Computed values

Compound & Space group & Case & Method & Result \\
\hline
tetragonal Sc₂Ru₄GaAl & P4/mmm & neutral ruthenium-on-scandium antisite (Ru_Sc) (site 1 of 2), 32-site supercell & r²SCAN & DOS near E_F (about ±0.4 eV) 1.016 states/eV per atom \\
trigonal Ta₃Nb₂Mo₂P₇ & P3m1 & hafnium replacing niobium (Hf_Nb) (site 2 of 2), 1-in-6 replacement & HSE & substitution energy -0.08 eV \\
Sr2GaAl7 & P-4m2 & neutral Al vacancy (site 4 of 5), 40-atom cell & r²SCAN & average outward relaxation of the first-neighbor shell around the defect -0.149 Å; largest displacement of a host atom 0.158 Å \\
Co2ZrSi2 & I4/mmm & - & WC & DOS near E_F (about ±0.4 eV) 0.581 states/eV per atom \\
rhombohedral Au₃TaSe₃S & R3m & - & GGA-PBEsol & atomic volume 26.6 A^3/atom \\
Cr₃N₂ & - & (0001)-oriented film, around 7 Å in thickness & r²SCAN & workfunction 5.65 eV \\
Ni3RhAl8 & Pm-3m & - & MACE-MPA-0 (machine-learned potential) & G_Hill 45.39 GPa; Young's modulus (Voigt–Reuss–Hill average) 118.7 GPa; maximum zone-centre phonon frequency ω_max of the modelled cell 300.5 1/cm; enthalpy of mixing ΔH_mix from the Fm-3m end members RhAl₂ and NiAl₂ 5.605 meV atom⁻¹; ν_VRH 0.308; polycrystalline longitudinal elastic wave velocity v_l 6.122 km s⁻¹ \\
hexagonal molybdenum monophosphide (MoP) & P6₃/mmc & neutral molybdenum monovacancy (V_Mo), in-plane strain: +1% biaxial, plane: (0001), cell size: 36 atoms, μ_P at the P-rich limit & PET-OMAD-S (machine-learned potential) & energy of formation 0.29 eV \\
UMoC2 & Pnma & (010) surface, 7.9 Å film & MACE-MPA-0 (machine-learned potential) & specific surface energy 2.55 J/m² \\
BeCd2ZnS4 & R3m & (11-20) surface, 3.8 Å film & GGA-PBEsol & calculated bandgap 2.66 eV \\
monoclinic ordered InAs₀.₃₇₅Sb₀.₆₂₅ & Cm & - & r²SCAN & average bond length from As to its 4 closest atoms 2.693 Å \\
cubic MnRhPtAl(110) surface & F-43m & 8.6 Å thick & GGA-PBEsol & DOS near E_F (about ±0.2 eV) 0.458 states/eV per atom; spin polarization near the Fermi level 1.12 %; max. atomic spin moment m_s 3.800 μB \\